compound  symmetry  case  method  remark  ¹⁷⁷Hf Fermi contact hyperfine interaction [MHz]  ¹⁷⁷Hf dipolar HFC A<sub>dip</sub> (A∥ = A<sub>iso</sub> + 2A_dip) [MHz]
ferroelectric orthorhombic HfO<sub>2</sub>  -  Ta<sub>Hf</sub>, charge -2, spin 1/2, about C1 symmetry, nucleus: Hf with 7 O at 2.05 to 2.44 Å, 3.09 Å from the atom with the most spin  HSE06 hybrid DFT  hardly checked against measurements for such a metal; this charge is never the stable one; the electron may be partly the host's own; the isotropic part lacks core polarization  18.7  3.80
HfZrO4  Pc  Si on Hf's site next to Si on Hf's site, polar orthorhombic phase, Hf and Zr in alternate (001) planes, charge -1, spin 1/2, about C1 symmetry, nucleus: Hf with 7 O at 2.04 to 2.33 Å, 3.53 Å from the atom with the most spin  PBEsol on HSE06 geometries  hardly checked against measurements for such a metal; this charge is never the stable one; the isotropic part lacks core polarization  7.45  -0.50